First-principles data

Task: estimate the LDA result for a MgY₂Te₄(010) slab [C2/m] (10.6 Å slab).
Answer: IP 5.33 eV

Task: estimate the LDA result for a MgCdZn₂Te₄(112̄0) slab [R3m] (8.8 Å slab).
Answer: IP 5.50 eV

Task: estimate the HISS result for a BaZnTiSe₄(100) slab [P4/nbm] (16.3 Å slab).
Answer: IP 6.72 eV

Q: What does r2SCAN+D3(BJ) give for the (110) surface of NH4At [P-43m] (12.3 Å film)?
A: The IP is 5.11 eV.